{"formula": "anatase TiO2", "sg": "I41/amd", "case": "(001) biaxial strain, ε_∥ = +1.6%, ε_⊥ = 0", "xc": "PBEsol", "average distance from each atom to its closest neighbor [angstrom]": 1.959, "minimum first-shell coordination distance d_min of O [angstrom]": 1.959, "distance from O to its farthest first-shell neighbor [angstrom]": 1.985}
{"formula": "hexagonal LaCuSb", "sg": "P-6m2", "case": "using the LaPtSb cell parameters", "xc": "r2SCAN", "average distance from each atom to its closest neighbor [angstrom]": 2.887, "mean Cu-site bond distance (CN = 3) [angstrom]": 2.636}
{"formula": "R-Nb2O5", "case": "[001] axis strained by -3%, remaining dimensions unchanged", "xc": "r2SCAN", "average distance from each atom to its closest neighbor [angstrom]": 1.861, "minimum first-shell coordination distance d_min of Nb [angstrom]": 1.793, "distance from Nb to its farthest first-shell neighbor [angstrom]": 2.198}
{"formula": "MgHgZn3S5", "sg": "R3m", "case": "on the lattice of CdHgZn3S5", "xc": "r2SCAN", "average distance from each atom to its closest neighbor [angstrom]": 2.384, "mean Mg-site bond distance (CN = 4) [angstrom]": 2.446}
{"formula": "triclinic Nb2MoO8", "sg": "P1", "case": "(001) biaxial strain, ε_∥ = +2.4%, ε_⊥ = 0", "xc": "r2SCAN", "average distance from each atom to its closest neighbor [angstrom]": 1.828, "minimum first-shell coordination distance d_min of O [angstrom]": 1.714, "distance from O to its farthest first-shell neighbor [angstrom]": 2.167}
{"formula": "hexagonal Mn2Ge", "sg": "P63/mmc", "case": "+4.5% [0001]/[11-20] shear strain", "xc": "r2SCAN", "average distance from each atom to its closest neighbor [angstrom]": 2.515, "minimum first-shell coordination distance d_min of Ge [angstrom]": 2.451, "distance from Ge to its farthest first-shell neighbor [angstrom]": 2.830}
{"formula": "trigonal CaMg2Sb2", "sg": "P-3m1", "case": "[11-20] axis strained by +1.5%, remaining dimensions unchanged", "xc": "r2SCAN", "average distance from each atom to its closest neighbor [angstrom]": 2.940, "minimum first-shell coordination distance d_min of Ca [angstrom]": 3.276, "distance from Ca to its farthest first-shell neighbor [angstrom]": 3.303}
{"formula": "orthorhombic ZrGeO4", "sg": "Cmmm", "case": "(010) biaxial strain, ε_∥ = +1.6%, ε_⊥ = 0", "xc": "HSE06", "average distance from each atom to its closest neighbor [angstrom]": 1.962, "minimum first-shell coordination distance d_min of Ge [angstrom]": 1.915, "distance from Ge to its farthest first-shell neighbor [angstrom]": 1.971}
{"formula": "Zr5Si", "sg": "Cmmm", "case": "on the lattice of Ta5Si", "xc": "r2SCAN", "average distance from each atom to its closest neighbor [angstrom]": 2.759, "mean Zr-site bond distance (CN = 14) [angstrom]": 3.018}
{"formula": "Be2C3", "sg": "Pnnm", "case": "+3.6% uniaxial strain along [010], other dimensions held", "xc": "r2SCAN", "average distance from each atom to its closest neighbor [angstrom]": 1.515, "minimum first-shell coordination distance d_min of Be [angstrom]": 1.822, "distance from Be to its farthest first-shell neighbor [angstrom]": 2.401}
{"formula": "triclinic BaAu2HfSe3S", "sg": "P1", "case": "using the BaAg2HfSe3S cell parameters", "xc": "PBEsol", "average distance from each atom to its closest neighbor [angstrom]": 2.538, "d_avg (Au site to first-shell neighbours) [angstrom]": 2.799}
{"formula": "monoclinic CoPt3", "sg": "C2/m", "case": "(001) biaxial strain, ε_∥ = +3.6%, ε_⊥ = 0", "xc": "r2SCAN", "average distance from each atom to its closest neighbor [angstrom]": 2.755, "minimum first-shell coordination distance d_min of Pt [angstrom]": 2.750, "distance from Pt to its farthest first-shell neighbor [angstrom]": 2.859}
{"formula": "triclinic Ag4Zn2Si2Se3S5", "sg": "P1", "case": "[100] axis strained by +4.5%, remaining dimensions unchanged", "xc": "r2SCAN", "average distance from each atom to its closest neighbor [angstrom]": 2.318, "minimum first-shell coordination distance d_min of Ag [angstrom]": 2.567, "distance from Ag to its farthest first-shell neighbor [angstrom]": 2.802}
{"formula": "orthorhombic K2Li2TiSe4", "sg": "C222", "case": "+2.25% [100]/[001] shear strain", "xc": "r2SCAN", "average distance from each atom to its closest neighbor [angstrom]": 2.666, "minimum first-shell coordination distance d_min of K [angstrom]": 3.487, "distance from K to its farthest first-shell neighbor [angstrom]": 3.989}
{"formula": "cubic Ag3AsO4", "sg": "P-43n", "case": "(001) biaxial strain, ε_∥ = +3%, ε_⊥ = 0", "xc": "r2SCAN", "average distance from each atom to its closest neighbor [angstrom]": 1.967, "minimum first-shell coordination distance d_min of Ag [angstrom]": 2.372, "distance from Ag to its farthest first-shell neighbor [angstrom]": 2.478}
{"formula": "rhombohedral Sb", "case": "(10-10) biaxial strain, ε_∥ = +3%, ε_⊥ = 0", "xc": "r2SCAN", "average distance from each atom to its closest neighbor [angstrom]": 2.931, "minimum first-shell coordination distance d_min of Sb [angstrom]": 2.931, "distance from Sb to its farthest first-shell neighbor [angstrom]": 3.594}